With DFT (r2SCAN), we obtain for CrO2 (Pnma) (no spin) (remark: doubtful: it includes the strain energy of another functional's geometry) an E − E(FM start) of 1049 meV per Cr atom.
Calculations on perovskite CrYO3 (no spin) with DFT (PBE) yield an E − E(FM start) of 1238 meV per Cr atom.
With DFT (PBE), we obtain for CrNb3S6 (chromium niobium sulfide) (P6_322) (no spin) (remark: doubtful: it includes the strain energy of another functional's geometry) an E − E(FM start) of 792.0 meV per Cr atom.
With DFT (r2SCAN), we obtain for YCrGe3 (yttrium chromium germanide) (P6_3/mmc) (no spin) (remark: doubtful: it includes the strain energy of another functional's geometry) an E − E(FM start) of 515.0 meV per Cr atom.
With DFT (LDA), we obtain for CuAl2-type CrSb2 (spins alternating (001) planes) (remark: doubtful: it includes the strain energy of another functional's geometry) an E − E(FM start) of 193.7 meV per Cr atom.
Calculations on NiAs-type CrSb (spins alternating (10-10) planes) with SCAN (remark: doubtful: it includes the strain energy of another functional's geometry) yield an E − E(FM start) of 30.66 meV per Cr atom.
With DFT (LDA), we obtain for RbYCr2O6 (rubidium yttrium chromium oxide) (P4/mmm) (no spin) (remark: doubtful: it includes the strain energy of another functional's geometry) an E − E(FM start) of 32.27 meV per Cr atom.
With DFT (PBEsol), we obtain for K3CrF7 (potassium chromium fluoride) (P4/mbm) (no spin) (remark: doubtful: it includes the strain energy of another functional's geometry) an E − E(FM start) of 958.5 meV per Cr atom.
Calculations on Cr2CaO4 spinel (no spin) with DFT (PBEsol) yield an E − E(FM start) of 1362 meV per Cr atom.
Calculations on MgCdCr4Se8 (magnesium cadmium chromium selenide) (F-43m) (no spin) with PBEsol+U (remark: doubtful: it includes the strain energy of another functional's geometry) yield an E − E(FM start) of 2525 meV per Cr atom.
Calculations on spinel Cr2ZnO4 (spins alternating (001) planes) with PBE+U (remark: doubtful: it includes the strain energy of another functional's geometry) yield an E − E(FM start) of 22.91 meV per Cr atom.
With DFT (PBEsol), we obtain for α-CsCrCl3 (P63/mmc) (no spin) (remark: doubtful: it includes the strain energy of another functional's geometry) an E − E(FM start) of 1132 meV per Cr atom.
With DFT (PBEsol), we obtain for CrTaO4 (chromium tantalum oxide) (I4_1md) (no spin) an E − E(FM start) of 918.2 meV per Cr atom.
With DFT (PBEsol), we obtain for Cr2CdS4 thiospinel (no spin) an E − E(FM start) of 1160 meV per Cr atom.
With WC, we obtain for CrTaN2 (P4/mmm) (spins alternating (110) planes) (remark: doubtful: it includes the strain energy of another functional's geometry) an E − E(FM start) of -32.77 meV per Cr atom.
With PBE+U, we obtain for InCrO3 (indium chromium oxide) (Pna2_1) (spins alternating (001) planes) (remark: doubtful: it includes the strain energy of another functional's geometry) an E − E(FM start) of 6.28 meV per Cr atom.